[rMS-RPBEl] Sc2Pd2Ag (P4/mbm, #127), nickel-on-palladium substitution (Ni_Pd), 1 of 12 replaced: density of states within about 0.4 eV of the Fermi level = 0.649 states/eV per atom